First-principles data

We ran r²SCAN on C at the bcc Mo Σ9 (114)[1-10] symmetric tilt GB (preferred segregation site, areal solute density 1/0.84 nm⁻²) and found that its shortest C-Mo distance from the solute is 2.15 Å, its Bader charge of the C solute is -1.54 e and its Voronoi volume of the C solute is 9.9 Å³.